Computed values

vitreous MgSiO<sub>3</sub>, one Kr atom, at one cell's bottleneck, in a ring of 3 Mg, 3 Si and 6 O atoms, centred 1.19 Å from the nearest atom of the undisturbed glass, closest contact Kr to Mg 2.59 Å, at the transition state / r²SCAN+rVV10 (remark: a learned potential made the glass; bonds of the glass change; a lower path may be missing) / Bader charge on Kr -0.02 e / largest single-atom displacement of the glass network 1.50 Å / glass strain energy 2.71 eV
amorphous Al3O3N, one Kr atom, at one cell's bottleneck, in a ring of 5 Al, 3 N and 2 O atoms, centred 1.85 Å from the nearest atom of the undisturbed glass, closest contact Kr to Al 2.33 Å, at the transition state / r²SCAN+rVV10 (remark: a learned potential made the glass; bonds of the glass change; a lower path may be missing) / Bader charge on Kr -0.14 e / largest single-atom displacement of the glass network 1.01 Å / glass strain energy 3.11 eV